Calculated properties

formula & space group & method & principal EFG component V$_{zz}$ at the Ni site [×10²¹ V/m²] & EFG asymmetry parameter η at the Ni site & magnitude of C$_{Q}$(Ni) [MHz] & frequency of the uppermost Ni NQR line [MHz] \\
\hline
monoclinic Cu2 Ni1 & C2/m & DFT-r2SCAN & -3.20 & 0.11 & 12.5 & 6.28 \\